PBEsol run on TaSiC2 (P3m1), N_C (next to 3 Si and 1 Ta), under +4.5% of biaxial strain in the (0001) plane (on the ordered crystal's own axes), 25% N finished: mean density of states in a window of roughly ±0.4 eV centred on EF = 0.433 states/eV per atom
r2SCAN run on HgMnO3 (Pm-3m), Ag_Hg, 12.5% Ag (remark: doubtful) finished: mean density of states in a window of roughly ±0.4 eV centred on EF = 0.246 states/eV per atom, spin polarisation near the Fermi level = 5.62 %